Simulation summary

Si dangling bond back-bonded to three Si atoms near the Al2O3/Si(001) interface, 0.5 Å into the Si from interface 2, the lower (001) face of Si against Al2O3, total charge 0, reaction: Si• + HF → Si-F + H by DFT (r2SCAN) (remark: one path at one site in one model; the released atom ends up bonded, not free; an end point may not be fully relaxed; the path dips below its end; the products have a lower arrangement; not checked against measurements) -> reaction energy (final less initial state) -0.21 eV
hydroxylated β-Ga2O3(010) slab carrying 5.8 bridging and 5.8 terminal OH groups per square nanometer, band of the Ga-O stretch of OH bonded to Ga (the highest in wavenumber of 3 such; 4 modes per cell), supercell cross-section 1.4 nm² by rev-vdW-DF2 -> mean length of the stretching bonds 1.821 Å
gaseous SeMe(OEt) by PBE0-D3(BJ) -> dipole moment 1.76 D, HOMO energy -6.21 eV, calculated HOMO-LUMO gap 5.56 eV, zero-point energy 281.9 kJ/mol, standard entropy at 298 K 365 J/(mol K), harmonic wavenumber of the strongest infrared band 1081 cm-1
the gas-phase dissociative electron attachment e⁻ + W(tBu)Cl5 → WCl5⁻ + tBu by r2SCAN-D4//ωB97X-D3(BJ) (remark: not checked against measurements) -> thermochemical threshold energy at 0 K -2.60 eV
bare, unpassivated amorphous InGaZnO4, C atom (bonded to 3 H and C; C-C 1.54 Å) of intact adsorbed GaEt3, adsorbate coverage of 0.86 per nm² by r2SCAN+rVV10 (remark: one small patch, and a learned potential made the glass; partly dissociated, with a bond stretched by over 18%; at best metastable, as a reacted form is lower) -> shortest bond length C-H 1.09 Å, longest bond length C-H 1.11 Å, height above the adsorbate-free surface's top heavy atom 0.7 Å
the gas-phase dissociation HfCl4(C2H4) → HfCl4 + C2H4 by ωB97M-V//ωB97X-D3(BJ) (remark: not checked against measurements) -> bond dissociation energy at 0 K 0.21 eV
RhCl(PF3)2* dissociation into RhCl(PF3)* and PF3* on H-precovered Rh(111) (5.1 H/nm²), cell cross-section 1.57 nm^2 by optB88-vdW//rev-vdW-DF2 (remark: the same calculation in rev-vdW-DF2 missed its lab check on clean surfaces' barriers) -> energy of the transition state relative to the gas-phase reactant -3.05 eV, energy of the transition state less that on the clean surface, both relative to the gas 0.22 eV
a-In–Ga–Zn–O with cation ratio In:Ga:Zn = 2:3:1, Ga atom (bonded to 4 O; 2.92 Å from the defect) at interstitial H (charge -1; as H on metal; nearest metals In at 1.8 Å, In at 2.1 Å, Ga at 2.9 Å, In at 3.0 Å and Ga at 3.4 Å) by LAK on r2SCAN geometries (remark: such values missed their lab check; a learned potential made the glass; usually not the lowest form at this charge) -> quadrupole coupling C_Q of ⁷¹Ga 12.3 MHz
a-In–Ga–Zn–O with cation ratio In:Ga:Zn = 4:2:3, O atom (bonded to 2 In, 1 Ga and 1 Zn; 3.20 Å from the defect) at an O vacancy holding one H (charge +1; as H on metal; the missing O was bonded to 1 In, 1 Ga and 1 Zn; nearest metals Ga at 1.9 Å, Zn at 2.3 Å, In at 2.6 Å, Zn at 3.0 Å and In at 3.5 Å) by DFT (r2SCAN) (remark: not checked against measurements; a learned potential made the glass; without the cell's charged background, about 0.2 eV higher per unit of positive charge; with the core hole its sign may differ) -> initial-state O 1s binding-energy shift (relative to its element's mean in the defect-free film) 0.46 eV, initial-state O 1s binding-energy shift (relative to the same atom without the defect) 0.19 eV
bare TiN(100) surface, reaction RuO4 → RuO3* + O* at a full inhibitor layer of trimethoxy(propyl)silane (bound by Si(nPr)(OMe)3 → SiC5H13O2* + CH3O*; 1.7 per nm²), 10 Pa gas pressure, 1.78 nm² cell by transition-state theory on optB88-vdW//r2SCAN+rVV10 (remark: not checked against measurements; an unconfirmed saddle; other bonds change too; with estimated vibrations) -> log10 of the reverse rate constant in s⁻¹ (250 °C) 10.2, log10 of the reaction probability per collision (250 °C) 0.0
bare Ru(0001), tetrakis(tert-butoxo)hafnium adsorbed on a full inhibitor layer of acetylacetone (enol) (bound by Hacac → C5H7O2* + ½ H2; 2.5 per nm²), 1.57 nm² cell by optB88-vdW//r2SCAN+rVV10 (remark: not checked against measurements) -> molecular adsorption energy (negative if bound) -1.49 eV
aqueous conversion of [Fe(C2H3O2)2(H2O)4]⁺ (octahedral, sextet, ligand bound by 2 carboxyl O) to [Fe(C2H3O2)2(H2O)3]⁺ (pentagonal bipyramidal, sextet, ligand bound by 4 carboxyl O), balanced by liquid water; ligand, in any protonation state: acetate by LC-ωPBE-D3(BJ)/SMD//B3LYP-D4 with no outer waters (remark: not checked against measurements) -> standard Gibbs energy change at 25 °C -1.2 kJ/mol
β-Si3N4(0001) with 6.0 NH2 and 6.0 NH per nm², band of the symmetric N-H stretch of hydrogen-bonded NH2 bonded to Hf and Si (one mode per cell) at the reacting site after the step N-H* + Hf(OMe)4 → N-Hf(OMe)3* + MeOH, 1.5 nm² cell by rev-vdW-DF2 (remark: the product may have lower forms) -> mean length of the stretching bonds 1.029 Å
porous low-k organosilicate glass (SiCOH) with two methyl groups per three Si atoms (simulated as Si27C18O45H54), one HF molecule, saddle point at a single cell's diffusion bottleneck, whose center is 2.25 Å from the closest atom of the guest-free glass, closest contact d(F–H) = 2.40 Å by r2SCAN+rVV10 (remark: the glass is a bond-switching model; the top is approximate, as no saddle converged) -> Bader charge of the molecule -0.01 e, bond length in the molecule 0.934 Å, largest displacement of an atom of the glass 0.62 Å, strain energy of the glass 0.04 eV
gaseous CoOI⁻, anion of: iodooxocobalt by ωB97M-V//ωB97X-D3(BJ) -> ground-state spin multiplicity 4
Si2N2O in Cmc21, C on N's site next to a vacancy of O, charge 0, spin 1/2, about C1 symmetry, nucleus: Si with 2 N at 1.76 to 1.77 Å and 1 C at 1.84 Å, 1.84 Å from the atom with the most spin by PBEsol on HSE06 geometries (remark: the isotropic part lacks core polarization) -> isotropic ²⁹Si hyperfine coupling a 26.0 MHz, axial ²⁹Si hyperfine coupling b (A∥ = a + 2b) 0.86 MHz
isolated system of one neutral sodium atom and one neutral argon atom, lowest state found, classical two-body scattering using the repulsive portion of V(R), COM collision energy by scalar-relativistic CCSD(T) (remark: not checked against measurements) -> momentum-transfer cross section (at 100 eV) 2.86 Å², momentum-transfer cross section (at 300 eV) 1.45 Å², momentum-transfer cross section (at 1000 eV) 0.670 Å², momentum-transfer cross section (at 3000 eV) 0.268 Å²
hydroxylated α-Al2O3(0001), with 15.3 bridging OH per nm², band of the O-H stretch of weakly hydrogen-bonded OH bonded to two Al (one mode per cell) at the reacting site before the step O-HfCl3* + H2O → O-HfCl2(OH)* + HCl (earlier: HfCl4 binds at O-H and loses Cl as HCl), 1.4 nm² cell by DFT-PBEsol (remark: not checked against measurements) -> infrared intensity (per cell, field normal to the surface) 84 km/mol
tetragonal (P42/nmc) ZrO2 co-doped with Al on 3.12% and Sc on 3.12% of the cation sites, with compensating vacancies on 1.56% of the O sites, relaxed lattice parameters and positions (zero stress), one Zr30AlScO63 SQS, no configurational averaging by r2SCAN+rVV10 (remark: not checked against measurements) -> shortest edge of the pseudocubic cell 5.073 Å, middle edge of the pseudocubic cell 5.073 Å, longest edge of the pseudocubic cell 5.174 Å
Cl substituting for Si at the tetragonal WSi2(110)/Ta-terminated WC-type TaN(0001) coincidence interface, solute coverage 1 atom per 0.71 nm², 4:9 coincidence cell, 0.2° rotation, TaN strained 3.1% and 2.3% by RPBE (remark: the same calculation in r2SCAN missed its lab check; an idealized interface, with no sites tried inside the TaN; the conductor would break within itself first) -> Rice-Wang change in the work of separation per solute atom (negative if embrittling) (solute on the WSi2 fracture surface) -3.91 eV
bare m-HfO2(-111) surface, surface Hf atom (bonded to 7 O, and to F of the adsorbate; 1.5 Å below the adsorbate-free surface's top heavy atom) beside reacted F2 (split into 2 × F (on Hf)), adsorbate coverage of 0.76 per nm² by r2SCAN on r2SCAN+rVV10 geometries (remark: other products may be lower) -> Bader charge of Hf (ground state) 2.62 e, Bader charge of Hf (with the core hole, counting its charge) 2.77 e
aqueous Si-N acid hydrolysis of Si(NH2)2(OH)-NHSiH3 (SiN cluster model) with H3O⁺, associative attack at 1 molar etchant, with 3 more water molecules included explicitly by DLPNO-CCSD(T)/CBS//B3LYP-D4 plus ωB97M-V/SMD solvation (remark: this method missed its lab check) -> Gibbs energy of the reactant complex relative to the separated reactants (25 °C) -17.9 kJ/mol, Gibbs energy of the first transition state relative to the separated reactants (Si-O forms, 25 °C) 3.6 kJ/mol, Gibbs energy of the first intermediate relative to the separated reactants (adduct, 25 °C) -16.0 kJ/mol, Gibbs energy of the second transition state relative to the separated reactants (3 H transfers, 25 °C) 6.9 kJ/mol, Gibbs energy of the second intermediate relative to the separated reactants (adduct, 25 °C) -66.1 kJ/mol, Gibbs energy of the third transition state relative to the separated reactants (Si-O forms, 25 °C) -15.4 kJ/mol
C40 niobium disilicide, relaxed using the r2SCAN functional by PBEsol + Boltzmann transport with a constant relaxation time (remark: the same calculation in r2SCAN missed its lab check on Hall coefficients for a constant mean free path; the mean Hall coefficient's sign depends on the scattering that is assumed) -> ordinary weak-field Hall coefficient at 295 K (negative if electron-like) (field along a) -2.01 ×10⁻¹⁰ m³/C, ordinary weak-field Hall coefficient at 295 K (negative if electron-like) (field along c) 2.71 ×10⁻¹⁰ m³/C, ordinary weak-field Hall coefficient at 295 K (negative if electron-like) (averaged over directions) -0.438 ×10⁻¹⁰ m³/C
wurtzite AlN in P63mc, interstitial H, net spin 0 μB at charge +1 and 1 μB at charge 0, in a metastable form at charge 0 by DD-r2SCAN (remark: one charge is never the lowest (negative U)) -> transition level above valence band (+1/0) 5.53 eV, transition level below conduction band (+1/0) 1.11 eV
gas-phase dissociative ionization e⁻ + Al(tBu)2 → Al(tBu) + tBu⁺ + 2 e⁻ by B2GP-PLYP-D3(BJ)//ωB97X-D3(BJ) (remark: not checked against measurements) -> thermochemical threshold energy at 0 K 8.04 eV
hydroxylated monoclinic ZrO2(-111), with 4.5 bridging OH per nm², reaction O-H* + MoCl5 → O-MoCl4* + HCl at a full inhibitor layer of (dimethylamino)trimethylsilane (bound by SiMe3(NMe2) + H* → SiC3H9* + C2H7N; 3.0 per nm²), less one molecule per cell,, 1.33 nm² cell by r2SCAN+rVV10 (remark: not checked against measurements) -> reaction energy (from the separated reactants to the adsorbed products) -1.97 eV, reaction energy (from the separated reactants to the separated products) -2.06 eV
MoCl5 on C2H5/Mo(110) at a precoverage of 3.6 C2H5/nm², cell cross-section 1.12 nm^2 by rev-vdW-DF2 (remark: the layer rearranges into a higher form than its reference, and a lower one may exist; it may split as it lands) -> shortest bond from adsorbate Mo to surface Mo 2.59 Å, shortest bond from adsorbate Cl to surface Mo 2.43 Å, longest Mo-Cl bond length within the adsorbate 2.61 Å
amorphous In2O3, In atom (bonded to 6 O at 2.11 to 2.24 Å), no defects, quench #3 by DFT (r2SCAN) (remark: such values missed their lab check, which had only other elements; a learned potential made the glass) -> quadrupole coupling C_Q of ¹¹⁵In 104 MHz, field-gradient asymmetry η 0.27
N dangling bond bonded to three Ga, close to the interface of Si3N4 on polar GaN faces, 0.8 Å into the GaN from interface 2, the N face, (000-1), of GaN against Si3N4, total charge 0, reaction: N• + H2 → N-H + H by HSE06 + transition-state theory with a kT/h prefactor (remark: one path at one site in one model; the released atom ends up bonded, not free; the reactants have a lower arrangement; not checked against measurements) -> log10 of the zero-point-corrected forward rate per second (at 125 °C) 10.9, log10 of the zero-point-corrected forward rate per second (at 400 °C) 12.0
clean (101)-oriented anatase-type TiO2 surface, surface O atom (bonded to O and 3 Ti; 0.5 Å below the adsorbate-free surface's top heavy atom; one of 2 alike) beside reacted F2 (split into 2 × F (on Ti)), adsorbate coverage of 0.86 per nm² by HSE06 ΔSCF on r2SCAN+rVV10 geometries (remark: its lab check passed, but had no case like this; other products may be lower; less sure, as electrons probably drifted into a level that the hole pulls down) -> core-level O 1s binding energy (from the vacuum level of the adsorbate-free surface, calibrated to one measured line) 538.15 eV, core-level O 1s binding-energy shift (relative to the substrate's own line) 2.51 eV
Ti2AlC in P6_3/mmc, slip by 1/3[2-1-10] on (01-10), interplanar spacing 0.88 Å at the slip plane by DFT (r2SCAN) (remark: not checked against measurements; this method probably overstates the magnetism) -> unstable stacking fault energy (relaxed only along the normal) 2823 mJ/m², fraction of the slip at the energy's maximum (relaxed only along the normal) 0.5, greatest restoring stress (relaxed only along the normal) 28.97 GPa
zinc-blende aluminum monophosphide in F-43m, interstitial W atom (W_i) by DFT (r2SCAN) (remark: the spin is unsure; a lower state may be missing) -> unpaired electrons (charge +3) 3, unpaired electrons (charge +2) 2, unpaired electrons (charge +1) 1, unpaired electrons (charge 0) 0.0, local moment on the W atom (charge +3, in its PAW sphere) 1.97 μB, local moment on the W atom (charge +2, in its PAW sphere) 1.31 μB